We ran HSE06 on IrZnF6 in R-3 and found that its calculated E_gap is 2.06 eV.
We ran PET-OMat-S (machine-learned potential) on ZnLiSeH in R-3m and found that its volume is 16.4 Å³/atom.
We ran optPBE-vdW on sulfur in P2_1/c and found that its calculated smallest direct gap is 2.486 eV.
We ran HSE06 on LiNbRhAl in F-43m and found that its formation energy per atom is -0.70 eV atom⁻¹.
We ran SevenNet-l3i5 (machine-learned potential) on Pd2PtCd2S8 in C2/m (remark: without LO-TO splitting) and found that its highest Γ-point phonon frequency is 342 cm⁻¹.
We ran r2SCAN on Cs2LuScTe4 in R-3m and found that its volume is 37.3 Å³/atom.
When ordered CdS0.4Se0.6 in I4/mmm (-2.4% uniaxial strain along [001]) is calculated with WC, the density of electronic states g(E) within roughly 0.2 eV on either side of the Fermi level is 0.246 states/eV per atom, the strain energy per atom is 5.221 meV atom⁻¹ and the σ (uniaxial, tension positive) is -3.368 GPa.
We ran PET-OMat-S (machine-learned potential) on AlZnRh4Sc2 in R-3m and found that its min. optical phonon freq. at Γ (imag. as negative) is 107.5 cm⁻¹.
We ran G0W0+BSE on WScLaO6 in P312 (remark: doubtful) and found that its lowest direct exciton binding energy is 0.971 eV, its spectral position of the lowest-energy bright exciton is 4.493 eV and its RI at 589 nm (incl. excitons) is 2.201.
When SnSiSe in P4/nmm is calculated with HSE06, the calculated E_gap is 0.00 eV.
We ran r2SCAN on KLuS2 in R-3m and found that its second-order elastic constant C13 is 25.95 GPa, its second-order elastic constant C33 is 85.67 GPa, its second-order elastic constant C44 is 31.24 GPa, its Poisson's ratio ν_H in the Hill approximation is 0.227, its polycrystalline longitudinal sound velocity is 4.494 km s⁻¹ and its isotropic aggregate V_S is 2.672 km s⁻¹.
When IrSc3O in R-3c is calculated with r2SCAN, the formation energy per atom is -1.83 eV atom⁻¹.